DFT results

r²SCAN+U gives Mn2OBr2 (No. 119) an E_f of -1.45 eV per atom. r²SCAN gives infinite-layer LaNiO2 an E_f of -2.45 eV per atom.